Formula, Case, Theory, r(V-S) [Å]
gaseous V(SH)⁻, "quartet, anion of: (sulfanyl)vanadium", ωB97X-D3(BJ), 2.408